Calculated properties

crystal & space group & system & theory & remark & result \\
\hline
elemental nitrogen & P6₃/mmc & biaxially strained by +1% in the (0001) plane & HSE06+D3 & doubtful: two programs disagree under rev-vdW-DF2 & V/N 21.9 Å³ per atom \\
BeHgSnSe4 & I-4 & - & HSE06 & - & V/N 26.2 Å³ per atom \\
Fe2Li6CuAg & Cm & - & PBEsol+DMFT & - & long-time d-shell moment in the paramagnet (maximum over sites) 2.281 μ_B; max. instantaneous d moment 2.585 μ_B \\
ordered Pb₂CdTe₀.₅S₀.₅Se₂ & C2 & biaxially strained by +1.6% in the (100) plane & r2SCAN & - & E_strained − E_unstrained 2.778 meV/atom; mean in-plane stress σ∥ (positive = tensile) 1.022 GPa \\
Zr6CrSb2 & P-62m & -1% uniaxial strain along [1-100] & HSE06 & - & near-Fermi-level density of states (DOS, window half-width ≈ 0.2 eV) 0.470 states/eV per atom; E_strained − E_unstrained 0.763 meV/atom; longitudinal stress in uniaxial tension (+) or compression (−) -1.220 GPa \\
Mn₃PdPt₂ & P3m1 & - & PBEsol & not the ground state & V/N 13.8 Å³ per atom \\
RuFeLaBaO₆ & I4̄ & - & PBEsol & doubtful & V/N 12.2 Å³ per atom \\
half-Heusler BiPtTb & - & fixed TbPtSb cell & HSE06 & - & theoretical bandgap energy 0.00 eV \\
CoIr & I4₁/amd & - & r2SCAN & - & total magnetic moment per atom 0.94 Bohr magnetons per atom \\
NiPdNa₂H₆ & P3̄m1 & - & MACE-MPA-0 (machine-learned potential) & - & incompressibility 41 GPa \\
TaPb₂AlO₆ & Fm3̄m & - & MACE-MPA-0 (machine-learned potential) & - & min. optical phonon freq. at Γ (imag. as negative) 20.41 cm⁻¹ \\
Be₄CdS₃Te₂ & Imm2 & strained +2.25% in shear between [001] and [100] & LAK & - & theoretical lowest direct bandgap 1.923 eV \\